Computed values

| compound | system | theory | remark | In 1s XPS binding energy shift (initial-state approximation) referenced to the mean of all In sites in the defect-free film [eV] | initial-state In 1s core-level binding energy shift relative to the same atom in the defect-free structure [eV] |
|---|---|---|---|---|---|
| a-InGaZnO₄ obtained at a quenching rate of 3 K ps⁻¹ | In atom (bonded to 5 O and 1 H; to 6 O without the defect; 1.92 Å from the defect) at an O vacancy holding two H (charge 0; as two H on metals; the missing O was bonded to 2 In and 1 Zn; nearest metals In at 2.0 Å, In at 2.1 Å, Zn at 2.2 Å, Ga at 2.9 Å and Zn at 3.3 Å) | r²SCAN | not checked against measurements; a learned potential made the glass; with the core hole its sign may differ | 0.58 | 0.48 |